First-principles data

compound & system & theory & remark & result \\
\hline
gas-phase reaction PF3 → PF2 + F & - & a collision-limit estimate on PBE0-D3(BJ) with Lindemann falloff & not checked against measurements & log10 of an upper bound on the rate constant in s⁻¹ (300 °C, in 100 Pa of N2) -34.3 \\
bond-breaking step that turns adsorbed CH3N(CH3)CCH2 into adsorbed CH3N(CH3)CCH plus hydrogen adatom on Al/Ni-terminated NiAl(110) & - & optB88-vdW//rev-vdW-DF2 & the same calculation in rev-vdW-DF2 missed its lab check & activation barrier from the adsorbed reactant 0.90 eV \\
gas-phase DEA reaction VOBr + e⁻ → VO + Br⁻ & - & CCSD(T)//ωB97X-D3(BJ) & not checked against measurements; some of this molecule's thresholds have a large triples correction & thermochemical threshold energy at 0 K 0.58 eV \\
gas-phase dissociative ionization e⁻ + iPrNH2 → NHiPr⁺ (rearranged) + H + 2 e⁻ & parent molecule: isopropylamine & B2GP-PLYP-D3(BJ)//ωB97X-D3(BJ) & this method's mean absolute error is over its lab check's limit & thermochemical threshold energy at 0 K 8.96 eV \\